{"compound": "SnS2 on WTeSe", "method": "HSE06 with r²SCAN's spin-orbit shift", "theoretical lower sheet's gap [eV]": 1.49, "theoretical upper sheet's gap [eV]": 2.46}
{"compound": "YOI/GaGeTe bilayer", "method": "HSE06 with r²SCAN's spin-orbit shift", "theoretical lower sheet's gap [eV]": 1.58, "theoretical upper sheet's gap [eV]": 4.44}
{"compound": "PdSe2/PtS2 bilayer", "method": "HSE06 with r²SCAN's spin-orbit shift", "theoretical lower sheet's gap [eV]": 2.62, "theoretical upper sheet's gap [eV]": 2.25}
{"compound": "PbO/SnSe2 bilayer", "method": "HSE06 with r²SCAN's spin-orbit shift", "remark": "unreliable, as it has next to no gap", "theoretical lower sheet's gap [eV]": 1.45, "theoretical upper sheet's gap [eV]": 3.56}
{"compound": "TiNBr on SnS2", "method": "HSE06 with r²SCAN's spin-orbit shift", "theoretical lower sheet's gap [eV]": 2.46, "theoretical upper sheet's gap [eV]": 1.60}
{"compound": "PbI2/CdI2 bilayer", "method": "HSE06 with r²SCAN's spin-orbit shift", "theoretical lower sheet's gap [eV]": 3.12, "theoretical upper sheet's gap [eV]": 2.54}
{"compound": "MoTe2/Mo0.25W0.75Se2 bilayer", "method": "HSE06 with r²SCAN's spin-orbit shift", "theoretical lower sheet's gap [eV]": 1.74, "theoretical upper sheet's gap [eV]": 1.37}
{"compound": "MgBr2/CdI2 bilayer", "method": "HSE06 with r²SCAN's spin-orbit shift", "theoretical lower sheet's gap [eV]": 3.12, "theoretical upper sheet's gap [eV]": 5.90}
{"compound": "WSeTe on WTeSe", "method": "HSE06 with r²SCAN's spin-orbit shift", "theoretical lower sheet's gap [eV]": 1.49, "theoretical upper sheet's gap [eV]": 1.49}
{"compound": "WS2 on MoSi2N4", "method": "HSE06 with r²SCAN's spin-orbit shift", "theoretical lower sheet's gap [eV]": 2.40, "theoretical upper sheet's gap [eV]": 2.04}
{"compound": "HfSeS/PtSTe bilayer", "method": "HSE06 with r²SCAN's spin-orbit shift", "theoretical lower sheet's gap [eV]": 1.23, "theoretical upper sheet's gap [eV]": 1.41}
{"compound": "ScOBr/PdS2 bilayer", "method": "HSE06 with r²SCAN's spin-orbit shift", "theoretical lower sheet's gap [eV]": 2.21, "theoretical upper sheet's gap [eV]": 4.83}